Compound & Space group & Case & Method & Position of the defect's donor level below E_CBM [eV] & Acceptor ionization energy ΔEA from the valence band edge [eV] & Ionisation energy of the defect's deepest level with respect to the closer band edge [eV] & Defect-related photoluminescence (PL) peak energy [eV] & Classical carrier capture barrier ΔEb [eV] \\
\hline
alpha-Al2O3 & R-3c & Fe incorporated on the Al sublattice (Fe(Al)) & r2SCAN, against HSE06's band edges & 6.21 & 4.58 & 3.52 & 3.48 & 2.76 \\